formula	space group	case	method	remark	result
polar orthorhombic hafnium oxide	Pca2₁, #29	titanium substitutional on hafnium paired with the oxygen self-interstitial (Ti_Hf–Oᵢ), charge -1, spin 1/2, about C1 symmetry, nucleus: Ti with 7 O at 1.86 to 2.44 Å, part of the defect, 2.96 Å from the atom with the most spin	PBEsol on HSE06 geometries	this charge is never the stable one; the electron may be partly the host's own	net spin within the atom's Voronoi cell -0.011 electrons
zinc-blende gallium phosphide	-	chromium substitutional on gallium (Cr_Ga), charge 0, spin 3/2, about C3v symmetry, nucleus: Ga with 4 P at 2.35 to 2.36 Å, 3.96 Å from the atom with the most spin, mean of 3 alike	r²SCAN on HSE06 geometries	-	net spin within the atom's Voronoi cell 0.024 electrons
α-alumina	-	chlorine substitutional on oxygen paired with a lanthanum substitutional on aluminum (Cl_O–La_Al), charge 0, spin 1/2, about C1 symmetry, nucleus: La with 8 O at 2.16 to 2.81 Å and 1 Cl at 2.61 Å, part of the defect and with the most spin	PBEsol on HSE06 geometries	this charge is never the stable one	net spin within the atom's Voronoi cell 0.236 electrons
baddeleyite (zirconia)	-	silicon substitutional on zirconium paired with a titanium substitutional on zirconium (Si_Zr–Ti_Zr), charge -1, spin 1/2, about C1 symmetry, nucleus: Zr with 7 O at 2.07 to 2.25 Å, 3.37 Å from the atom with the most spin	r²SCAN on HSE06 geometries	-	net spin within the atom's Voronoi cell 0.004 electrons
4H-silicon carbide	-	scandium substitutional on silicon paired with silicon on the carbon site (Sc_Si–Si_C), 4H polytype, charge 0, spin 1/2, on the quasi-cubic site of C and the quasi-cubic site of Si, about C3v symmetry, nucleus: Si with 3 Si at 2.17 to 2.18 Å and 1 Sc at 2.53 Å, part of the defect and with the most spin	hybrid DFT (HSE06)	-	net spin within the atom's Voronoi cell 0.472 electrons; s-projected spin magnetization within the atom's PAW sphere 0.019 electrons; site-projected net spin of p character (PAW sphere) 0.205 electrons; d-orbital spin population in the atom's PAW sphere 0.002 electrons
silicon-I	-	substitutional bismuth paired with the silicon self-interstitial (Bi_Si–Siᵢ), charge 0, spin 1/2, about Cs symmetry, nucleus: Si with 4 Si at 2.29 to 2.45 Å and 1 Bi at 3.06 Å, part of the defect, 3.06 Å from the atom with the most spin	hybrid DFT (HSE06)	-	net spin within the atom's Voronoi cell 0.056 electrons; s-projected spin magnetization within the atom's PAW sphere 0.002 electrons; site-projected net spin of p character (PAW sphere) 0.023 electrons
tetragonal rutile tin dioxide	-	yttrium substitutional on tin (Y_Sn), charge 0, spin 1/2, about Cs symmetry, nucleus: Sn with 6 O at 1.99 to 2.15 Å, 2.15 Å from the atom with the most spin	DD-PBE0 on HSE06 geometries	-	net spin within the atom's Voronoi cell -0.006 electrons
cubic indium phosphide	F4̄3m, #216	oxygen substitutional on phosphorus paired with a sulfur substitutional on phosphorus (O_P–S_P), charge +1, spin 1/2, about Cs symmetry, nucleus: In with 1 O at 2.30 Å and 3 P at 2.57 to 2.59 Å, 3.74 Å from the atom with the most spin, mean of 2 alike	DD-PBE0 on HSE06 geometries	this charge is never the stable one	net spin within the atom's Voronoi cell 0.070 electrons
cubic yttrium oxide	Ia3̄, #206	cobalt substitutional on yttrium (Co_Y), charge +2, spin 3, on the Y site with 6 O at a mean 2.28 Å, about C1 symmetry, nucleus: Co with 4 O at 1.83 to 1.85 Å, part of the defect and with the most spin	r²SCAN on HSE06 geometries	a lower, rearranged state exists	net spin within the atom's Voronoi cell 3.203 electrons
HfZrO4	Pc	F on O's site next to W on Hf's site, polar orthorhombic phase, Hf and Zr in alternate (001) planes, charge 0, spin 3/2, on the O site with 2 Hf and 1 Zr at a mean 2.11 Å, about C1 symmetry, nucleus: Zr with 7 O at 2.04 to 2.29 Å, 3.42 Å from the atom with the most spin	PBEsol on HSE06 geometries	-	net spin within the atom's Voronoi cell 0.020 electrons